DFT results

Calculations on near-interface H interstitial in the m-ZrO₂(001)/a-SiO₂ stack (amorphous SiO₂ layer, 0.1 Å away from interface 1, bonded to 1 oxygen when the charge is +1, and to 1 silicon and 1 zirconium when it is -1) with HSE06 (remark: one site in one model; one charge is only metastable; the H stays a proton, with its electrons on the stack's own atoms; a charge may be bound only by the small cell; this method missed its lab check; includes rebonding) yield a vertical trap level, charge 0 to +1, above the monoclinic ZrO₂ valence band edge of 3.70 eV, a Franck-Condon relaxation energy in charge state +1 after the vertical transition from 0 of 1.52 eV and a configuration coordinate displacement ΔQ for the +1/0 transition of 7.4 amu^½ Å.